When a (010) film of Ga2PtCa (about 10 Å thick, with Sr for the outermost Ca) is calculated with DFT-PBEsol, the density of states within about 0.2 eV of the Fermi level is 0.474 states/eV per atom.

When Nb3TiC2As2 (P3m1) is calculated with BEEF-vdW, the density of states within about 0.2 eV of the Fermi level is 0.288 states/eV per atom.

When the (11-20) face of molybdenum monoarsenide (MoAs) (P-6m2) (6.6 Å film) is calculated with DFT-r2SCAN, the density of states within about 0.2 eV of the Fermi level is 0.857 states/eV per atom.

We ran DFT-HSE06 on the (100) face of In2Te (C2/m) (12.5 Å film) and found that its density of states within about 0.2 eV of the Fermi level is 0.184 states/eV per atom.

We ran TASK on HfAsP (P4/nmm) and found that its density of states within about 0.2 eV of the Fermi level is 0.310 states/eV per atom.

We ran DFT-HSE06 on the (001) face of Al8Cr (I4/mmm) (5.9 Å film) and found that its density of states within about 0.2 eV of the Fermi level is 0.450 states/eV per atom, its spin polarisation near the Fermi level is -6.81 % and its largest spin moment on one atom is 4.022 μB.

We ran DFT-PBEsol on the (110) surface of ZrTi4Fe5 (P4/mmm) (4.2 Å film) and found that its density of states within about 0.2 eV of the Fermi level is 1.360 states/eV per atom, its spin polarisation near the Fermi level is -39.53 % and its largest spin moment on one atom is 1.260 μB.

When the (100) face of Ni2Ce2Mg (P4/mbm) (7.4 Å film) is calculated with DFT-PBEsol, the density of states within about 0.2 eV of the Fermi level is 2.519 states/eV per atom, the spin polarisation near the Fermi level is 50.06 % and the largest spin moment on one atom is 0.697 μB.

We ran DFT-r2SCAN on the (001) face of cobalt monogermanide (CoGe) (Pnma) (9.1 Å film) and found that its density of states within about 0.2 eV of the Fermi level is 0.762 states/eV per atom.

We ran HISS on the (100) face of Ir2SrGe2 (I4/mmm) (4.2 Å film) (remark: doubtful) and found that its density of states within about 0.2 eV of the Fermi level is 0.407 states/eV per atom.

When the (11-20) face of Sn6CuAu2Ni3 (P-31m) (3.5 Å film) is calculated with DFT-HSE06 (remark: doubtful), the density of states within about 0.2 eV of the Fermi level is 0.397 states/eV per atom.

We ran DFT-PBEsol on the (001) face of Rh5NbZr6 (Immm) (20.6 Å film) and found that its density of states within about 0.2 eV of the Fermi level is 0.734 states/eV per atom.

We ran DFT-HSE06 on the (101) face of PdRh4Ta5 (P4/mmm) (5.6 Å film) (remark: doubtful) and found that its density of states within about 0.2 eV of the Fermi level is 0.631 states/eV per atom.

We ran DFT-PBEsol on a (11-20) film of Pt2ZnGe2 (about 9 Å thick (on the ordered crystal's own axes), with Ag for the outermost Pt) and found that its density of states within about 0.2 eV of the Fermi level is 0.388 states/eV per atom.

We ran r2SCAN+rVV10 on the (010) face of CrTi2CN2 (Immm) (8.3 Å film) and found that its density of states within about 0.2 eV of the Fermi level is 0.274 states/eV per atom, its spin polarisation near the Fermi level is 17.65 % and its largest spin moment on one atom is 2.624 μB.

When the (100) face of AgAu (Pmma) (11.9 Å film) is calculated with r2SCAN+SOC, the density of states within about 0.2 eV of the Fermi level is 0.289 states/eV per atom.

We ran vdW-DF2 on NiIrSr2O6 (I4/m) and found that its density of states within about 0.2 eV of the Fermi level is 0.257 states/eV per atom, its spin polarisation near the Fermi level is 39.64 % and its largest spin moment on one atom is 1.655 μB.

We ran HSE12 on InNi2U (Fm-3m) and found that its density of states within about 0.2 eV of the Fermi level is 0.722 states/eV per atom and its mean Fermi velocity is 3.631 10⁵ m/s.

We ran DFT-PBEsol on YNiGeSi (Cmcm) and found that its density of states within about 0.2 eV of the Fermi level is 0.365 states/eV per atom.

When MgSn2Sb2 (Cmc21) is calculated with OFR2 (remark: doubtful), the density of states within about 0.2 eV of the Fermi level is 0.169 states/eV per atom.

We ran DFT (LDA) on the (010) face of Bi2Mn2Ca (P21/m) (4.0 Å film) (remark: not the ground state) and found that its density of states within about 0.2 eV of the Fermi level is 0.977 states/eV per atom, its spin polarisation near the Fermi level is -6.90 % and its largest spin moment on one atom is 4.337 μB.

When the (110) face of ordered Hf0.25Zr0.5Ti0.25N (P4mm) (11.2 Å film) is calculated with DFT-r2SCAN, the density of states within about 0.2 eV of the Fermi level is 0.380 states/eV per atom.

When Pd4Ti (I4/m) is calculated with DFT (LDA), the density of states within about 0.2 eV of the Fermi level is 0.994 states/eV per atom.

When LaCaSi2 (Cmcm) is calculated with DFT-HSE06, the density of states within about 0.2 eV of the Fermi level is 0.404 states/eV per atom.

We ran optB88-vdW on the (110) surface of C54 TiSi2 (Fddd) (6.2 Å film) and found that its density of states within about 0.2 eV of the Fermi level is 0.483 states/eV per atom.

We ran WC on the (001) face of Pt2La5 (C2/c) (7.2 Å film) and found that its density of states within about 0.2 eV of the Fermi level is 1.138 states/eV per atom.

We ran rev-vdW-DF2 on the (10-10) face of Sn2In3RhSc3 (P-62m) (19.0 Å film) and found that its density of states within about 0.2 eV of the Fermi level is 0.437 states/eV per atom.

We ran DFT-HSE06 on the (100) face of Al3V5 (I4/mmm) (5.5 Å film) and found that its density of states within about 0.2 eV of the Fermi level is 0.624 states/eV per atom.

When the (110) face of InRu2Ta (Fm-3m) (6.7 Å film) is calculated with DFT-r2SCAN (remark: doubtful), the density of states within about 0.2 eV of the Fermi level is 0.798 states/eV per atom.

We ran DFT-HSE06 on the (010) surface of Ag2InSe2S (Cc) (6.2 Å film) and found that its density of states within about 0.2 eV of the Fermi level is 0.548 states/eV per atom.

When the (11-20) face of TaZr3C2N2 (R-3m) (8.0 Å film) is calculated with r2SCAN+SOC, the density of states within about 0.2 eV of the Fermi level is 0.386 states/eV per atom.

When the (100) face of Zr2CSi (Pmn21) (8.0 Å film) is calculated with DFT-r2SCAN, the density of states within about 0.2 eV of the Fermi level is 0.347 states/eV per atom.